First-principles data

Within DFT-r2SCAN, Ba3Ca3As4P2 in R32 is found to have an energy of formation of -1.28 eV/atom. Within LAK, LaRh<sub>3</sub>In<sub>4</sub> in Im-3m, no. 229 is found to have an energy of formation of -0.03 eV/atom. Na<sub>2</sub>ScSbSe<sub>3</sub>S in Pm, no. 6 was studied in PET-OMat-S+D3(BJ) (machine-learned potential), where its energy of formation equals -1.19 eV/atom. Within PET-OMat-S (machine-learned potential), Pd<sub>6</sub>MnCoPt<sub>2</sub>Ni<sub>14</sub> in Fmm2, no. 42 is found to have an energy of formation of -0.01 eV/atom. Zr<sub>3</sub>Ta<sub>3</sub>Ir<sub>2</sub> in R32, no. 155 was studied in MS2 (remark: doubtful: it includes the strain energy of another functional's geometry), where its energy of formation equals -0.39 eV/atom. Cu<sub>4</sub>In<sub>3</sub>Bi in Pmm2, no. 25 was studied in DFT-HSE06, where its energy of formation equals 0.02 eV/atom. Within DFT-HSE06, Rh<sub>3</sub>Ga<sub>2</sub>S<sub>2</sub> in R-3m, no. 166 is found to have an energy of formation of -0.67 eV/atom. LaFeCN in P4/nmm was studied in DFT-HSE06 (remark: doubtful: it includes the strain energy of another functional's geometry), where its energy of formation equals -0.20 eV/atom. Within rVV10, Nb<sub>2</sub>Mo<sub>3</sub>Se<sub>10</sub> in Cm, no. 8 is found to have an energy of formation of -0.68 eV/atom. Within DFT-PBEsol, Zr<sub>4</sub>AuGaN<sub>2</sub> in P-6m2, no. 187 is found to have an energy of formation of -1.24 eV/atom. Within DFT-PBEsol, Au<sub>4</sub>In<sub>3</sub>Sb<sub>3</sub> in P3m1, no. 156 is found to have an energy of formation of -0.12 eV/atom. CoCrP<sub>2</sub> in P2<sub>1</sub>/m, no. 11 was studied in SevenNet-l3i5 (machine-learned potential), where its energy of formation equals -0.62 eV/atom.